Relaxed structures from a DFT study of Sc on W's site at the ⟨100⟩ edge dislocation in W (Im-3m)

They can include metastable forms and reference structures, such as a clean host or a free molecule. Learned potentials proposed many of the starting structures, and made any amorphous part.

The defect in the dipole's cell (ScW587), relaxed in PBEsol with the first 382 atoms held:
588
Lattice="33.445 0 0 0.0809 31.2054 2.2307 0 0 8.9226" pbc="T T T"
W 15.821 0.064 2.232
W 12.425 0.322 2.232
W 24.232 1.835 2.231
W 20.968 1.888 2.232
W 27.504 1.912 2.231
W 30.802 2.045 2.232
W 17.658 2.068 2.232
W 0.664 2.185 2.232
W 3.999 2.333 2.232
W 14.274 2.309 2.232
W 7.396 2.539 2.232
W 10.779 2.627 2.232
W 22.636 4.068 2.231
W 25.859 4.076 2.231
W 19.402 4.161 2.232
W 29.096 4.163 2.231
W 16.137 4.323 2.232
W 32.348 4.284 2.231
W 2.171 4.414 2.232
W 12.809 4.541 2.233
W 5.481 4.56 2.232
W 8.957 4.834 2.232
W 21.084 6.326 2.231
W 24.266 6.288 2.231
W 27.449 6.329 2.231
W 17.896 6.437 2.232
W 30.641 6.422 2.231
W 0.392 6.541 2.232
W 14.69 6.59 2.232
W 3.595 6.667 2.232
W 11.393 6.681 2.233
W 6.807 6.814 2.232
W 22.718 8.534 2.231
W 25.854 8.534 2.232
W 19.59 8.608 2.232
W 28.993 8.598 2.231
W 16.487 8.743 2.232
W 32.126 8.707 2.232
W 1.792 8.837 2.232
W 13.454 8.913 2.232
W 4.85 8.987 2.232
W 7.802 9.185 2.233
W 10.563 9.183 2.232
W 21.205 10.814 2.231
W 24.3 10.77 2.231
W 27.401 10.803 2.231
W 18.135 10.932 2.232
W 30.495 10.9 2.231
W 0.12 11.032 2.232
W 15.109 11.109 2.232
W 3.159 11.185 2.232
W 12.132 11.34 2.232
W 6.156 11.366 2.233
W 9.147 11.52 2.232
W 22.769 13.034 2.231
W 25.846 13.027 2.231
W 19.71 13.134 2.232
W 28.918 13.105 2.231
W 31.969 13.237 2.232
W 16.683 13.304 2.232
W 13.679 13.516 2.232
W 21.245 15.331 2.231
W 24.306 15.262 2.231
W 27.367 15.314 2.231
W 30.408 15.446 2.232
W 18.22 15.505 2.232
W 15.21 15.702 2.232
W 22.773 17.513 2.232
W 25.827 17.508 2.231
W 28.854 17.647 2.232
W 19.751 17.691 2.232
W 16.747 17.902 2.232
W 24.283 19.686 2.232
W 27.274 19.84 2.231
W 21.297 19.866 2.232
W 18.321 20.097 2.232
W 22.867 22.024 2.232
W 25.628 22.022 2.231
W 19.975 22.294 2.232
W 16.943 22.464 2.232
W 26.622 24.393 2.232
W 22.036 24.525 2.231
W 18.74 24.617 2.232
W 24.471 26.372 2.232
W 27.949 26.646 2.232
W 20.621 26.665 2.232
W 17.293 26.883 2.232
W 22.651 28.58 2.232
W 26.033 28.667 2.232
W 19.156 28.898 2.232
W 29.43 28.874 2.232
W 15.771 29.138 2.232
W 24.314 30.817 2.231
W 21.004 30.885 2.232
W 27.634 30.936 2.232
W 17.608 31.142 2.232
W 30.98 31.095 2.232
W 14.101 0.205 4.463
W 22.601 1.844 4.462
W 25.863 1.861 4.462
W 19.317 1.969 4.462
W 29.15 1.976 4.462
W 32.454 2.115 4.462
W 15.971 2.182 4.463
W 2.324 2.257 4.463
W 5.684 2.424 4.463
W 12.457 2.529 4.462
W 9.075 2.605 4.463
W 21.022 4.102 4.462
W 24.245 4.059 4.462
W 27.475 4.113 4.462
W 17.77 4.238 4.462
W 30.719 4.221 4.462
W 0.532 4.348 4.462
W 14.488 4.428 4.463
W 3.808 4.481 4.462
W 7.179 4.674 4.463
W 10.594 4.912 4.462
W 22.674 6.297 4.462
W 25.855 6.3 4.462
W 19.489 6.374 4.462
W 29.042 6.37 4.462
W 16.29 6.512 4.463
W 32.237 6.48 4.462
W 1.988 6.603 4.462
W 5.187 6.731 4.463
W 13.061 6.655 4.463
W 8.479 6.904 4.462
W 24.284 8.525 4.462
W 21.151 8.563 4.462
W 27.423 8.559 4.462
W 30.56 8.65 4.462
W 18.032 8.67 4.462
W 0.24 8.77 4.463
W 14.951 8.826 4.463
W 3.329 8.908 4.463
W 11.968 9.009 4.462
W 6.335 9.067 4.464
W 9.197 9.36 4.463
W 22.75 10.782 4.462
W 25.85 10.777 4.462
W 28.95 10.845 4.462
W 19.666 10.865 4.462
W 16.614 11.014 4.463
W 32.033 10.962 4.462
W 1.644 11.107 4.463
W 13.614 11.212 4.463
W 4.661 11.273 4.463
W 7.637 11.475 4.463
W 10.658 11.481 4.463
W 24.307 13.019 4.462
W 21.236 13.073 4.462
W 27.384 13.057 4.462
W 18.192 13.211 4.462
W 30.446 13.166 4.462
W 0.043 13.313 4.463
W 15.179 13.408 4.463
W 12.176 13.619 4.463
W 22.773 15.28 4.462
W 25.84 15.273 4.462
W 19.729 15.409 4.462
W 28.889 15.375 4.462
W 16.715 15.603 4.463
W 24.299 17.484 4.462
W 21.254 17.587 4.462
W 27.344 17.567 4.462
W 18.251 17.799 4.463
W 22.772 19.725 4.462
W 25.793 19.731 4.462
W 28.769 19.934 4.463
W 19.815 19.994 4.463
W 16.815 20.193 4.462
W 24.233 21.846 4.462
W 27.095 22.14 4.462
W 21.462 22.197 4.463
W 18.479 22.38 4.463
W 24.951 24.303 4.463
W 28.242 24.476 4.462
W 20.368 24.551 4.462
W 17.139 24.695 4.463
W 22.834 26.295 4.463
W 26.25 26.533 4.463
W 18.942 26.778 4.462
W 24.354 28.601 4.462
W 20.972 28.678 4.463
W 27.746 28.783 4.462
W 17.459 29.025 4.463
W 22.663 30.819 4.462
W 25.969 30.86 4.463
W 19.329 31.001 4.462
W 29.31 31.017 4.463
W 15.821 0.064 6.694
W 12.425 0.322 6.694
W 24.232 1.835 6.693
W 20.968 1.888 6.693
W 27.504 1.912 6.693
W 30.802 2.045 6.693
W 17.658 2.068 6.693
W 0.664 2.185 6.693
W 3.999 2.333 6.693
W 14.274 2.309 6.694
W 7.396 2.539 6.694
W 10.779 2.627 6.694
W 22.636 4.068 6.693
W 25.859 4.076 6.693
W 19.402 4.161 6.693
W 29.096 4.163 6.693
W 16.137 4.323 6.693
W 32.348 4.284 6.693
W 2.171 4.414 6.693
W 12.809 4.541 6.694
W 5.481 4.56 6.694
W 8.957 4.834 6.694
W 21.084 6.326 6.693
W 24.266 6.288 6.693
W 27.449 6.329 6.693
W 17.896 6.437 6.693
W 30.641 6.422 6.693
W 0.392 6.541 6.693
W 14.69 6.59 6.693
W 3.595 6.667 6.693
W 11.393 6.681 6.694
W 6.807 6.814 6.693
W 22.718 8.534 6.693
W 25.854 8.534 6.693
W 19.59 8.608 6.693
W 28.993 8.598 6.693
W 16.487 8.743 6.693
W 32.126 8.707 6.693
W 1.792 8.837 6.693
W 13.454 8.913 6.693
W 4.85 8.987 6.694
W 7.802 9.185 6.694
W 10.563 9.183 6.694
W 21.205 10.814 6.693
W 24.3 10.77 6.692
W 27.401 10.803 6.693
W 18.135 10.932 6.693
W 30.495 10.9 6.693
W 0.12 11.032 6.693
W 15.109 11.109 6.693
W 3.159 11.185 6.693
W 12.132 11.34 6.693
W 6.156 11.366 6.694
W 9.147 11.52 6.694
W 22.769 13.034 6.693
W 25.846 13.027 6.693
W 19.71 13.134 6.693
W 28.918 13.105 6.693
W 31.969 13.237 6.693
W 16.683 13.304 6.693
W 13.679 13.516 6.694
W 21.245 15.331 6.693
W 24.306 15.262 6.693
W 27.367 15.314 6.692
W 30.408 15.446 6.693
W 18.22 15.505 6.693
W 15.21 15.702 6.693
W 22.773 17.513 6.693
W 25.827 17.508 6.693
W 28.854 17.647 6.693
W 19.751 17.691 6.693
W 16.747 17.902 6.693
W 24.283 19.686 6.693
W 27.274 19.84 6.693
W 21.297 19.866 6.693
W 18.321 20.097 6.693
W 22.867 22.024 6.693
W 25.628 22.022 6.692
W 19.975 22.294 6.693
W 16.943 22.464 6.693
W 26.622 24.393 6.693
W 22.036 24.525 6.692
W 18.74 24.617 6.693
W 24.471 26.372 6.693
W 27.949 26.646 6.693
W 20.621 26.665 6.693
W 17.293 26.883 6.693
W 22.651 28.58 6.693
W 26.033 28.667 6.693
W 19.156 28.898 6.693
W 29.43 28.874 6.694
W 15.771 29.138 6.694
W 24.314 30.817 6.693
W 21.004 30.885 6.693
W 27.634 30.936 6.693
W 17.608 31.142 6.693
W 30.98 31.095 6.693
W 14.101 0.205 8.925
W 22.601 1.844 8.924
W 25.863 1.861 8.924
W 19.317 1.969 8.924
W 29.15 1.976 8.924
W 32.454 2.115 8.924
W 15.971 2.182 8.924
W 2.324 2.257 8.924
W 5.684 2.424 8.925
W 12.457 2.529 8.924
W 9.075 2.605 8.925
W 21.022 4.102 8.924
W 24.245 4.059 8.924
W 27.475 4.113 8.924
W 17.77 4.238 8.924
W 30.719 4.221 8.924
W 0.532 4.348 8.924
W 14.488 4.428 8.925
W 3.808 4.481 8.924
W 7.179 4.674 8.924
W 10.594 4.912 8.924
W 22.674 6.297 8.924
W 25.855 6.3 8.924
W 19.489 6.374 8.924
W 29.042 6.37 8.923
W 16.29 6.512 8.924
W 32.237 6.48 8.924
W 1.988 6.603 8.924
W 5.187 6.731 8.925
W 13.061 6.655 8.925
W 8.479 6.904 8.924
W 24.284 8.525 8.924
W 21.151 8.563 8.924
W 27.423 8.559 8.924
W 30.56 8.65 8.924
W 18.032 8.67 8.924
W 0.24 8.77 8.924
W 14.951 8.826 8.924
W 3.329 8.908 8.924
W 11.968 9.009 8.924
W 6.335 9.067 8.925
W 9.196 9.36 8.925
W 22.75 10.782 8.924
W 25.85 10.777 8.924
W 28.95 10.845 8.924
W 19.666 10.865 8.924
W 16.614 11.014 8.925
W 32.033 10.962 8.924
W 1.644 11.107 8.925
W 13.614 11.212 8.924
W 4.661 11.273 8.925
W 7.637 11.475 8.925
W 10.658 11.481 8.925
W 24.307 13.019 8.924
W 21.236 13.073 8.924
W 27.384 13.057 8.924
W 18.192 13.211 8.924
W 30.446 13.166 8.924
W 0.043 13.313 8.925
W 15.179 13.408 8.924
W 12.176 13.619 8.925
W 22.773 15.28 8.924
W 25.84 15.273 8.924
W 19.729 15.409 8.924
W 28.889 15.375 8.924
W 16.715 15.603 8.924
W 24.299 17.484 8.923
W 21.254 17.587 8.923
W 27.344 17.567 8.923
W 18.251 17.799 8.923
W 22.772 19.725 8.923
W 25.793 19.731 8.923
W 28.769 19.934 8.923
W 19.815 19.994 8.923
W 16.815 20.193 8.923
W 24.233 21.846 8.923
W 27.095 22.14 8.923
W 21.462 22.197 8.924
W 18.479 22.38 8.923
W 24.951 24.303 8.924
W 28.242 24.476 8.923
W 20.368 24.551 8.923
W 17.139 24.695 8.923
W 22.834 26.295 8.924
W 26.25 26.533 8.923
W 18.942 26.778 8.923
W 24.354 28.601 8.923
W 20.972 28.678 8.924
W 27.746 28.783 8.923
W 17.459 29.025 8.923
W 22.663 30.819 8.923
W 25.969 30.86 8.923
W 19.329 31.001 8.923
W 29.31 31.017 8.923
W 2.449 0.113 2.232
W 5.795 0.271 2.232
W 9.116 0.39 2.233
W 1.557 13.391 2.232
W 4.576 13.558 2.233
W 7.603 13.697 2.233
W 10.657 13.692 2.232
W 33.437 15.603 2.232
W 3.021 15.76 2.234
W 6.063 15.889 2.232
W 9.125 15.944 2.235
W 12.184 15.875 2.232
W 31.872 17.814 2.232
W 1.459 17.97 2.232
W 4.511 18.092 2.228
W 13.72 18.072 2.232
W 7.583 18.171 2.228
W 10.66 18.173 2.233
W 30.27 20.021 2.232
W 33.307 20.174 2.233
W 2.931 20.303 2.228
W 15.295 20.275 2.231
W 6.027 20.402 2.237
W 9.133 20.435 2.229
W 12.226 20.393 2.233
W 28.578 22.22 2.231
W 31.634 22.37 2.232
W 1.294 22.498 2.235
W 4.416 22.606 2.202
W 13.843 22.599 2.232
W 7.596 22.673 2.202
W 10.721 22.672 2.235
W 29.833 24.541 2.232
W 33.036 24.666 2.233
W 2.784 24.785 2.228
W 15.534 24.77 2.231
W 5.982 24.876 2.236
W 9.169 24.921 2.228
W 12.347 24.881 2.233
W 31.258 26.793 2.232
W 1.082 26.923 2.233
W 14.028 27.046 2.232
W 4.334 27.051 2.228
W 7.571 27.139 2.228
W 10.794 27.139 2.233
W 32.765 29.022 2.232
W 2.627 29.161 2.234
W 5.926 29.298 2.233
W 12.462 29.319 2.232
W 9.198 29.371 2.235
W 0.782 0.038 4.463
W 4.118 0.19 4.462
W 7.461 0.347 4.462
W 10.767 0.389 4.463
W 3.068 13.474 4.463
W 6.086 13.638 4.463
W 9.131 13.722 4.463
W 31.922 15.523 4.463
W 1.505 15.682 4.463
W 4.54 15.83 4.463
W 13.701 15.797 4.463
W 7.591 15.933 4.463
W 10.658 15.925 4.463
W 30.362 17.732 4.463
W 33.387 17.894 4.462
W 2.985 18.044 4.463
W 15.237 17.996 4.462
W 6.045 18.14 4.463
W 12.192 18.133 4.463
W 9.12 18.192 4.463
W 31.783 20.1 4.462
W 1.388 20.243 4.463
W 4.462 20.329 4.463
W 13.766 20.341 4.463
W 7.596 20.399 4.463
W 10.687 20.424 4.464
W 30.1 22.299 4.462
W 33.186 22.437 4.463
W 15.398 22.537 4.463
W 2.873 22.555 4.463
W 12.282 22.644 4.463
Sc 6.007 22.65 4.463
W 9.142 22.681 4.463
W 31.438 24.605 4.463
W 1.183 24.726 4.463
W 13.943 24.834 4.463
W 4.362 24.864 4.464
W 7.598 24.936 4.464
W 10.765 24.91 4.463
W 29.621 26.726 4.463
W 32.9 26.859 4.463
W 2.715 26.981 4.463
W 15.66 26.969 4.463
W 5.955 27.099 4.463
W 9.182 27.144 4.464
W 12.406 27.105 4.463
W 31.104 28.951 4.462
W 0.973 29.093 4.463
W 4.279 29.231 4.463
W 14.114 29.238 4.463
W 7.566 29.346 4.463
W 10.83 29.365 4.463
W 32.647 31.17 4.462
W 2.45 0.111 6.694
W 5.795 0.272 6.694
W 9.115 0.389 6.694
W 1.557 13.391 6.694
W 4.576 13.558 6.693
W 7.603 13.696 6.694
W 10.657 13.692 6.694
W 33.437 15.603 6.694
W 3.021 15.76 6.692
W 6.063 15.889 6.694
W 9.125 15.945 6.692
W 12.184 15.875 6.694
W 31.872 17.814 6.693
W 1.459 17.969 6.693
W 4.511 18.092 6.698
W 13.72 18.072 6.693
W 7.583 18.171 6.698
W 10.66 18.173 6.694
W 30.27 20.021 6.693
W 33.307 20.174 6.693
W 2.931 20.303 6.698
W 15.295 20.275 6.693
W 6.028 20.402 6.69
W 9.133 20.435 6.698
W 12.226 20.393 6.693
W 28.578 22.22 6.693
W 31.634 22.37 6.694
W 1.294 22.498 6.691
W 4.416 22.606 6.724
W 13.843 22.599 6.693
W 7.595 22.673 6.725
W 10.721 22.672 6.691
W 29.833 24.541 6.694
W 33.036 24.666 6.693
W 2.784 24.785 6.699
W 15.534 24.77 6.693
W 5.981 24.876 6.691
W 9.169 24.921 6.699
W 12.347 24.881 6.693
W 31.258 26.793 6.693
W 1.082 26.923 6.694
W 14.028 27.046 6.693
W 4.334 27.051 6.699
W 7.571 27.139 6.699
W 10.794 27.139 6.694
W 32.765 29.022 6.694
W 2.627 29.161 6.692
W 5.926 29.298 6.694
W 12.462 29.319 6.694
W 9.198 29.371 6.692
W 0.781 0.038 8.923
W 4.118 0.19 8.925
W 7.461 0.347 8.925
W 10.767 0.389 8.925
W 3.068 13.475 8.924
W 6.086 13.637 8.925
W 9.131 13.723 8.925
W 31.922 15.523 8.924
W 1.506 15.682 8.924
W 4.539 15.826 8.924
W 13.7 15.797 8.924
W 7.591 15.929 8.925
W 10.657 15.926 8.924
W 30.361 17.732 8.924
W 33.386 17.894 8.924
W 2.982 18.037 8.924
W 15.238 17.995 8.924
W 6.045 18.143 8.925
W 12.194 18.134 8.924
W 9.123 18.185 8.925
W 31.785 20.1 8.924
W 1.396 20.245 8.924
W 4.48 20.346 8.924
W 13.763 20.341 8.924
W 7.577 20.416 8.924
W 10.678 20.426 8.925
W 30.101 22.299 8.924
W 33.193 22.437 8.924
W 15.397 22.537 8.924
W 2.874 22.556 8.924
W 6.006 22.646 8.925
W 12.275 22.644 8.925
W 9.14 22.682 8.925
W 31.44 24.604 8.924
W 1.193 24.726 8.924
W 4.388 24.848 8.925
W 13.941 24.834 8.924
W 7.573 24.919 8.925
W 10.755 24.91 8.925
W 29.621 26.726 8.924
W 32.897 26.858 8.924
W 2.71 26.988 8.925
W 15.66 26.969 8.924
W 5.955 27.099 8.925
W 12.408 27.105 8.924
W 9.186 27.151 8.925
W 31.104 28.95 8.924
W 0.974 29.092 8.924
W 4.279 29.235 8.924
W 14.113 29.238 8.924
W 7.567 29.351 8.925
W 10.83 29.365 8.925
W 32.646 31.171 8.924

The defect in the perfect supercell (ScW251), relaxed in PBEsol with the first 46 atoms held:
252
Lattice="22.0824 0 0 11.0412 20.0759 0 0 0 8.9226" pbc="T T T"
W 11.041 2.231 0
W 11.041 6.692 0
W 9.464 8.923 0
W 12.619 8.923 0
W 15.773 8.923 0
W 20.505 11.153 0
W 23.66 11.153 0
W 26.814 11.153 0
W 22.082 13.384 0
W 22.082 17.845 0
W 11.041 0 2.231
W 11.041 4.461 2.231
W 9.464 6.692 2.231
W 12.619 6.692 2.231
W 7.887 8.923 2.231
W 11.041 8.923 2.231
W 14.196 8.923 2.231
W 18.928 11.153 2.231
W 22.082 11.153 2.231
W 25.237 11.153 2.231
W 20.505 13.384 2.231
W 23.66 13.384 2.231
W 22.082 15.615 2.231
W 11.041 2.231 4.461
W 11.041 6.692 4.461
W 9.464 8.923 4.461
W 12.619 8.923 4.461
W 15.773 8.923 4.461
W 20.505 11.153 4.461
W 23.66 11.153 4.461
W 26.814 11.153 4.461
W 22.082 13.384 4.461
W 22.082 17.845 4.461
W 11.041 0 6.692
W 11.041 4.461 6.692
W 9.464 6.692 6.692
W 12.619 6.692 6.692
W 7.887 8.923 6.692
W 11.041 8.923 6.692
W 14.196 8.923 6.692
W 18.928 11.153 6.692
W 22.082 11.153 6.692
W 25.237 11.153 6.692
W 20.505 13.384 6.692
W 23.66 13.384 6.692
W 22.082 15.615 6.692
Sc 0 0 0
W 6.314 0 -0.001
W 9.464 0 0
W 12.618 0 0
W 15.768 0 0.001
W 18.928 0 0.001
W 4.741 2.231 0
W 7.889 2.231 0
W 14.193 2.232 0
W 17.341 2.231 0
W 1.599 2.259 0
W 20.483 2.26 0
W 3.152 4.456 0
W 6.308 4.462 0
W 9.464 4.462 0
W 12.618 4.462 0
W 15.774 4.463 0
W 18.93 4.457 0
W 22.082 4.467 0
W 4.733 6.694 0
W 7.888 6.693 0
W 14.195 6.694 0
W 17.349 6.694 0
W 20.504 6.692 0
W 23.659 6.692 0
W 6.309 8.922 0
W 18.927 8.924 0
W 22.082 8.923 0
W 25.237 8.923 0
W 7.886 11.153 0
W 11.041 11.153 0
W 14.196 11.153 0
W 17.35 11.154 0
W 9.464 13.384 0
W 12.619 13.384 0
W 15.774 13.382 0
W 18.929 13.383 0
W 25.235 13.383 0
W 28.39 13.382 0
W 11.041 15.609 0
W 14.193 15.619 0
W 17.35 15.613 0
W 20.505 15.614 0
W 23.66 15.614 0
W 26.815 15.614 0
W 29.971 15.62 0
W 12.641 17.816 0
W 15.782 17.845 0
W 18.93 17.844 0
W 25.234 17.845 0
W 28.382 17.845 0
W 31.525 17.817 -0.001
W 4.741 0 2.228
W 7.89 0 2.23
W 14.192 0 2.232
W 17.34 0 2.229
W 3.159 2.232 2.235
W 6.311 2.231 2.23
W 9.464 2.231 2.231
W 12.617 2.231 2.231
W 15.771 2.231 2.23
W 18.923 2.232 2.235
W 22.082 2.23 2.228
W 4.732 4.461 2.231
W 7.887 4.462 2.231
W 14.195 4.462 2.23
W 17.35 4.462 2.231
W 20.505 4.468 2.235
W 23.66 4.469 2.236
W 6.31 6.692 2.231
W 15.773 6.693 2.231
W 18.927 6.692 2.228
W 22.082 6.695 2.231
W 25.238 6.691 2.229
W 17.35 8.924 2.231
W 20.504 8.924 2.23
W 23.66 8.923 2.23
W 26.815 8.924 2.231
W 6.309 11.151 2.231
W 9.463 11.153 2.23
W 12.619 11.153 2.23
W 15.774 11.152 2.231
W 7.886 13.385 2.229
W 11.042 13.382 2.231
W 14.197 13.384 2.228
W 17.351 13.384 2.231
W 26.814 13.383 2.231
W 9.464 15.608 2.235
W 12.619 15.607 2.235
W 15.773 15.615 2.23
W 18.928 15.614 2.231
W 25.236 15.614 2.23
W 28.391 15.614 2.23
W 11.042 17.846 2.228
W 14.2 17.844 2.234
W 17.352 17.845 2.23
W 20.505 17.845 2.231
W 23.659 17.845 2.231
W 26.812 17.845 2.23
W 29.964 17.844 2.235
W 1.598 0 2.261
W 20.484 0 2.261
W 0 0 4.461
W 3.149 0.001 4.462
W 6.306 0 4.462
W 9.464 0 4.461
W 12.618 0 4.462
W 15.776 0 4.461
W 18.933 -0.001 4.461
W 1.576 2.244 4.462
W 4.732 2.23 4.461
W 7.887 2.231 4.462
W 14.195 2.231 4.461
W 17.351 2.23 4.462
W 20.506 2.244 4.461
W 3.155 4.464 4.462
W 6.31 4.462 4.461
W 9.464 4.462 4.462
W 12.618 4.462 4.461
W 15.773 4.462 4.462
W 18.927 4.465 4.462
W 22.082 4.468 4.462
W 4.733 6.693 4.461
W 7.887 6.692 4.462
W 14.196 6.692 4.462
W 17.349 6.694 4.461
W 20.504 6.696 4.461
W 23.66 6.696 4.462
W 6.31 8.922 4.461
W 18.927 8.923 4.461
W 22.082 8.924 4.461
W 25.237 8.922 4.461
W 7.886 11.154 4.461
W 11.041 11.152 4.461
W 14.197 11.154 4.461
W 17.351 11.154 4.461
W 9.463 13.38 4.461
W 12.62 13.38 4.462
W 15.774 13.383 4.461
W 18.928 13.384 4.461
W 25.236 13.384 4.461
W 28.391 13.382 4.461
W 11.042 15.608 4.461
W 14.196 15.612 4.461
W 17.351 15.614 4.461
W 20.505 15.614 4.462
W 23.66 15.614 4.461
W 26.814 15.614 4.461
W 29.968 15.612 4.461
W 12.617 17.833 4.461
W 15.772 17.846 4.461
W 18.928 17.845 4.461
W 25.236 17.845 4.461
W 28.392 17.846 4.461
W 31.547 17.832 4.461
W 1.598 0 6.662
W 4.742 0 6.694
W 7.89 0 6.691
W 14.192 0 6.692
W 17.341 0 6.695
W 20.485 0 6.662
W 3.159 2.232 6.687
W 6.312 2.231 6.693
W 9.465 2.231 6.692
W 12.618 2.231 6.692
W 15.771 2.231 6.692
W 18.923 2.232 6.688
W 22.082 2.23 6.695
W 4.733 4.462 6.692
W 7.887 4.462 6.693
W 14.195 4.462 6.692
W 17.35 4.462 6.692
W 20.504 4.469 6.688
W 23.66 4.468 6.688
W 6.31 6.692 6.692
W 15.773 6.693 6.692
W 18.926 6.692 6.694
W 22.082 6.694 6.692
W 25.238 6.691 6.694
W 17.35 8.924 6.692
W 20.504 8.923 6.692
W 23.66 8.923 6.692
W 26.815 8.924 6.692
W 6.309 11.151 6.692
W 9.463 11.153 6.692
W 12.619 11.152 6.692
W 15.774 11.152 6.692
W 7.886 13.385 6.694
W 11.042 13.381 6.692
W 14.197 13.384 6.694
W 17.351 13.384 6.692
W 26.814 13.383 6.692
W 9.463 15.607 6.687
W 12.619 15.608 6.688
W 15.774 15.614 6.692
W 18.928 15.614 6.692
W 25.236 15.614 6.692
W 28.391 15.615 6.692
W 11.041 17.846 6.695
W 14.2 17.844 6.687
W 17.352 17.845 6.692
W 20.506 17.845 6.692
W 23.659 17.845 6.692
W 26.812 17.845 6.692
W 29.965 17.844 6.688
W 3.154 0 8.922
